Within r2SCAN-D4/SMD//B3LYP-D4 with no outer waters, the aqueous equilibrium [MoO3(OH)]⁻ + C3H6O3 ⇌ [MoO2(C3H4O3)(OH)(H2O)]⁻ (ligand, in any protonation state: L-lactate) (remark: not checked against measurements, and ωB97M-V/SMD's mean absolute error on binding constants is 8.1 log units) is found to have a log10 equilibrium constant (25 °C) of 2.9.
Within HSE06 on r2SCAN geometries, an O atom (bonded to 2 In and 1 Ga; 2.68 Å from the defect) at interstitial H (charge -1; as H on metal; nearest metals Zn at 1.7 Å, In at 1.8 Å, Zn at 2.9 Å, In at 3.2 Å and Ga at 3.3 Å) in underdense amorphous InGaZnO$_{4}$ of density 4.75 g/cm³ (remark: such values missed their lab check; a learned potential made the glass; usually not the lowest form at this charge) is found to have a ¹⁷O quadrupole coupling constant (C_Q) of 5.56 MHz.
Within HISS, an Os-for-Si substitution in β-trisilicon tetranitride (P6$_{3}$/m) (total magnetic moment 0 μB for q = 0 and 1 μB for q = -1) (remark: such barriers missed their lab check, and real ones can be far lower) is found to have an E$_{b}$ (Marcus), electron capture, q = 0 of 1.00 eV.
One Ar atom in hydrogen-free silicon oxycarbide glass with 9 atomic percent carbon (simulated as Si$_{42}$C$_{10}$O$_{64}$) was studied in r2SCAN on r2SCAN+rVV10 geometries (remark: not checked against measurements; the glass is a bond-switching model; in some cells the top is approximate, as no saddle converged), where its median permeation activation energy E$_{P}$ (5 cells, maximum along the most favorable pathway through the glass, measured from the free gas) equals 1.12 eV and its median percolation barrier for diffusion through 5 glass cells, each measured from its deepest site equals 1.21 eV.